First-principles data

1. tetragonal In₃Ru (space group P4₂/mnm), (110) in-plane biaxial strain of -1%: r²SCAN energy difference ΔE with respect to the unstrained lattice 2.548 meV per atom, average in-plane stress (tensile positive) -1.840 GPa